crystal  system  method  remark  result
gaseous Ge(O)H  name: hydridooxogermanium  ωB97M-V//ωB97X-D3(BJ)  spin-contaminated  weight of Ge-centered 4p orbitals in the vertical-ionization hole orbital 38 %; weight of Ge-centered 4s orbitals in the vertical-ionization hole orbital 24 %; weight of H-centered 1s orbitals in the vertical-ionization hole orbital 21 %; weight of O-centered 2p orbitals in the vertical-ionization hole orbital 13 %; RMS radius of the orbital vacated by vertical ionization 1.6 angstrom
gaseous GeH  name: germylidyne radical  ωB97M-V//ωB97X-D3(BJ)  -  weight of Ge-centered 4p orbitals in the vertical-ionization hole orbital 97 %; RMS radius of the orbital vacated by vertical ionization 1.6 angstrom